Calculated properties

* columbium (Nb) in Im-3m, step edge parallel to [1-11] between (110) terraces, stepped (6 5 -1) face without reconstruction, monolayer steps, 14.8 Å terrace width, mean of the 10-coordinate Nb atoms counting bonds up to 3.41 Å: GGA-PBEsol z − z_bulk (z along the outward normal of the vicinal surface) -0.08 Å, mean bond-length relaxation (d − d_bulk)/d_bulk -1.1 %, ε_d − E_F (occupied states only) -1.50 eV
* diamond-cubic germanium in Fd-3m, substitutional H impurity (H_Ge), q = -3, H relaxed off-site to a vacancy–interstitial-like geometry, no electron–phonon scattering, defect density 1e20 cm⁻³: r²SCAN + T-matrix and Boltzmann transport (remark: this method missed its lab check on dopants that give free carriers; rough, as its electronic state depends on the k-points; rough, as an atom is too loosely held to be harmonic; sensitive to a small gap between the defect's levels) average phonon-defect scattering rate at 0.5 THz due to force-constant changes only 0.70 ns⁻¹, average phonon-defect scattering rate at 1 THz due to force-constant changes only 13 ns⁻¹, average phonon-defect scattering rate at 1.5 THz due to force-constant changes only 44 ns⁻¹, average phonon-defect scattering rate at 2 THz due to force-constant changes only 120 ns⁻¹, average phonon-defect scattering rate at 3 THz due to force-constant changes only 84 ns⁻¹, average phonon-defect scattering rate at 4 THz due to force-constant changes only 140 ns⁻¹
* step from cyclo[CH(O)CHCHCHCHCH]* and O* (initial state) to cyclo[CCHCH(O)CHCHCH]* and OH* (final state) on the Ir(111) facet: harmonic transition-state theory on optB88-vdW//rev-vdW-DF2 (remark: the same calculation in rev-vdW-DF2 missed its lab check on barriers) log10 of the forward rate constant in s⁻¹ at 200 °C, per site at unit coverages -4.2, log10 of the forward rate constant in s⁻¹ at 300 °C, per site at unit coverages -1.1, log10 of the forward rate constant in s⁻¹ at 400 °C, per site at unit coverages 1.0, 300 °C reverse rate constant per site at unit coverages, log10(k/s⁻¹) 5.5
* clean ruthenium (0001) surface, reaction [C4H9O3P]H* + HfCp(NMe2)3 → [C4H9O3P]Hf(C5H5)(NMe2)2* + HNMe2 (HfCp(NMe2)3 = (cyclopentadienyl)tris(dimethylamido)hafnium) at a full inhibitor layer of butylphosphonic acid (bound by BuPO3H2 → PC4H10O3* + ½ H2; 5.7 per nm²), less one molecule per cell,, 1.57 nm² supercell, gas pressure 10 Pa: transition-state theory on r²SCAN+rVV10 (remark: not checked against measurements; a spectator ligand has slipped on or left its metal; an unconfirmed saddle; the reference layer relaxed to a lower form; with estimated vibrations) common logarithm of the rate coefficient for the reverse process (per second) at 250 °C 9.7